monoclinic OsTlOBr4 (space group C2/m) / vdW-DF3-opt2 / formation energy from the elements: -0.60 eV/atom
tetragonal Sc2Mg3Si3O12 (space group I-42d) / r2SCAN meta-GGA / electronic dielectric permittivity εel (r2SCAN meta-GGA): 3.21
rhombohedral MnBr3 (space group R-3c) / r2SCAN+rVV10 / largest atom-resolved magnetic moment: 3.92 Bohr magnetons / saturation magnetisation μ_0M_s: 0.46 T / absolute spin polarisation at the Fermi level: 100 % / energy change from FM to the most stable non-FM ordering: 25.4 meV per magnetic atom
RbLiFe2O4 (space group P21) / r2SCAN meta-GGA / largest atom-resolved magnetic moment: 3.52 Bohr magnetons / saturation magnetisation μ_0M_s: 0.00 T / energy change from FM to the most stable non-FM ordering: -426 meV per magnetic atom
orthorhombic SnGaPd4Ba2 (space group Pmm2) / r2SCAN+rVV10 / cell volume per atom: 24.3 Å³ per atom
hexagonal TiCsBr3 (space group P63/mmc) / DFT (PBE) / formation energy from the elements: -1.42 eV/atom
triclinic FeNiF6 (space group P-1) / r2SCAN+U / largest atom-resolved magnetic moment: 3.98 Bohr magnetons / saturation magnetisation μ_0M_s: 0.00 T / energy change from FM to the most stable non-FM ordering: -34 meV per magnetic atom
hexagonal BeOs3GdB (space group P63/mmc) / r2SCAN meta-GGA / net magnetization: 1.09 Bohr magnetons per atom
tetragonal CuBaSb2 (space group P4/nmm) / r2SCAN meta-GGA / net magnetization: 0.00 Bohr magnetons per atom
triclinic Mn2CoF6 (space group P-1) / r2SCAN+U / largest atom-resolved magnetic moment: 4.25 Bohr magnetons / saturation magnetisation μ_0M_s: 1.02 T / energy change from FM to the most stable non-FM ordering: -10 meV per magnetic atom
cubic perovskite NiTlF3 (space group Pm-3m) / r2SCAN+U fit to orders, Monte Carlo / Néel temperature TN from a fit to the energies of magnetic orderings: 160 K
Mn3Bi2Sb (space group P63/mmc) / r2SCAN meta-GGA / crystal density: 8.27 g/cm3 / E_compound − E_competing phases: 4 meV per atom / cohesive energy: 2.90 eV/atom / DOS(EF): 0.38 per eV per atom